compound & system & theory & result \\
\hline
free pair of neutral cobalt and rubidium atoms & lowest-lying electronic state obtained & scalar-relativistic r2SCAN & energy of the HOMO with the atoms 1.2 Å apart -4.87 eV; energy of the HOMO with the atoms 1.3 Å apart -3.99 eV; energy of the HOMO with the atoms 1.4 Å apart -3.31 eV; energy of the HOMO with the atoms 1.5 Å apart -2.82 eV; energy of the HOMO with the atoms 1.6 Å apart -2.46 eV; energy of the HOMO with the atoms 1.8 Å apart -3.25 eV \\
an isolated pair of neutral Fe and In atoms & lowest electronic state found & scalar-relativistic r2SCAN & energy of the HOMO with the atoms 2.2 Å apart -4.18 eV; energy of the HOMO with the atoms 2.4 Å apart -4.29 eV \\
free pair of neutral silicon and barium atoms & lowest-lying electronic state obtained & scalar-relativistic r2SCAN & energy of the HOMO with the atoms 2 Å apart -3.33 eV; energy of the HOMO with the atoms 2.2 Å apart -3.11 eV; energy of the HOMO with the atoms 2.4 Å apart -2.96 eV \\
free pair of neutral argon and indium atoms & lowest-lying electronic state obtained & scalar-relativistic r2SCAN & energy of the HOMO with the atoms 0.6 Å apart -3.18 eV; energy of the HOMO with the atoms 0.7 Å apart -2.70 eV; energy of the HOMO with the atoms 0.8 Å apart -2.70 eV; energy of the HOMO with the atoms 0.9 Å apart -2.76 eV; energy of the HOMO with the atoms 1 Å apart -2.82 eV; energy of the HOMO with the atoms 1.1 Å apart -2.84 eV \\
an isolated pair of neutral B and Pb atoms & lowest electronic state found & scalar-relativistic r2SCAN & energy of the HOMO with the atoms 1.8 Å apart -4.90 eV; energy of the HOMO with the atoms 2 Å apart -5.12 eV \\
an isolated pair of neutral Cl and Zn atoms & lowest electronic state found & scalar-relativistic r2SCAN & energy of the HOMO with the atoms 0.2 Å apart -4.61 eV; energy of the HOMO with the atoms 0.25 Å apart -3.97 eV; energy of the HOMO with the atoms 0.3 Å apart -3.30 eV; energy of the HOMO with the atoms 0.35 Å apart -2.98 eV; energy of the HOMO with the atoms 0.4 Å apart -3.34 eV; energy of the HOMO with the atoms 0.45 Å apart -3.58 eV \\
free pair of neutral chromium and palladium atoms & lowest-lying electronic state obtained & scalar-relativistic r2SCAN & energy of the HOMO with the atoms 2 Å apart -4.53 eV; energy of the HOMO with the atoms 2.2 Å apart -4.75 eV \\
free pair of neutral lanthanum and osmium atoms & lowest-lying electronic state obtained & scalar-relativistic r2SCAN & energy of the HOMO with the atoms 0.4 Å apart -3.99 eV; energy of the HOMO with the atoms 0.45 Å apart -3.97 eV; energy of the HOMO with the atoms 0.5 Å apart -3.28 eV; energy of the HOMO with the atoms 0.6 Å apart -3.43 eV; energy of the HOMO with the atoms 0.7 Å apart -3.91 eV; energy of the HOMO with the atoms 0.8 Å apart -2.18 eV \\
free pair of neutral iodine and osmium atoms & lowest-lying electronic state obtained & scalar-relativistic r2SCAN & energy of the HOMO with the atoms 1.5 Å apart -4.38 eV; energy of the HOMO with the atoms 1.6 Å apart -4.98 eV; energy of the HOMO with the atoms 1.8 Å apart -5.01 eV; energy of the HOMO with the atoms 2 Å apart -4.77 eV; energy of the HOMO with the atoms 2.2 Å apart -4.72 eV; energy of the HOMO with the atoms 2.4 Å apart -4.78 eV \\
an isolated pair of neutral N and Re atoms & lowest electronic state found & scalar-relativistic r2SCAN & energy of the HOMO with the atoms 0.2 Å apart -3.72 eV; energy of the HOMO with the atoms 0.25 Å apart -3.69 eV; energy of the HOMO with the atoms 0.3 Å apart -3.74 eV; energy of the HOMO with the atoms 0.35 Å apart -4.11 eV; energy of the HOMO with the atoms 0.4 Å apart -4.41 eV; energy of the HOMO with the atoms 0.45 Å apart -4.48 eV \\
free pair of neutral cadmium and bismuth atoms & lowest-lying electronic state obtained & scalar-relativistic r2SCAN & energy of the HOMO with the atoms 1.5 Å apart -5.29 eV; energy of the HOMO with the atoms 1.6 Å apart -5.10 eV; energy of the HOMO with the atoms 1.8 Å apart -4.82 eV; energy of the HOMO with the atoms 2 Å apart -4.59 eV; energy of the HOMO with the atoms 2.2 Å apart -4.39 eV; energy of the HOMO with the atoms 2.4 Å apart -4.22 eV \\
an isolated pair of neutral Cl and Os atoms & lowest electronic state found & scalar-relativistic r2SCAN & energy of the HOMO with the atoms 0.3 Å apart -5.75 eV; energy of the HOMO with the atoms 0.35 Å apart -5.53 eV; energy of the HOMO with the atoms 0.4 Å apart -5.31 eV; energy of the HOMO with the atoms 0.45 Å apart -5.36 eV; energy of the HOMO with the atoms 0.5 Å apart -5.59 eV; energy of the HOMO with the atoms 0.6 Å apart -5.82 eV \\
free pair of neutral aluminum and rhenium atoms & lowest-lying electronic state obtained & scalar-relativistic r2SCAN & energy of the HOMO with the atoms 2 Å apart -4.70 eV; energy of the HOMO with the atoms 2.2 Å apart -4.32 eV \\
an isolated pair of neutral Na and Sn atoms & lowest electronic state found & scalar-relativistic r2SCAN & energy of the HOMO with the atoms 2 Å apart -4.18 eV; energy of the HOMO with the atoms 2.2 Å apart -4.08 eV; energy of the HOMO with the atoms 2.4 Å apart -3.89 eV \\
free pair of neutral hydrogen and silicon atoms & lowest-lying electronic state obtained & scalar-relativistic r2SCAN & energy of the HOMO with the atoms 0.6 Å apart -5.17 eV; energy of the HOMO with the atoms 0.7 Å apart -4.98 eV; energy of the HOMO with the atoms 0.8 Å apart -4.89 eV; energy of the HOMO with the atoms 0.9 Å apart -4.83 eV; energy of the HOMO with the atoms 1 Å apart -4.80 eV; energy of the HOMO with the atoms 1.1 Å apart -4.79 eV \\
an isolated pair of neutral Li and Mg atoms & lowest electronic state found & scalar-relativistic r2SCAN & energy of the HOMO with the atoms 0.25 Å apart -5.71 eV; energy of the HOMO with the atoms 0.3 Å apart -5.67 eV; energy of the HOMO with the atoms 0.35 Å apart -5.50 eV; energy of the HOMO with the atoms 0.4 Å apart -4.49 eV; energy of the HOMO with the atoms 0.45 Å apart -3.87 eV; energy of the HOMO with the atoms 0.5 Å apart -3.64 eV \\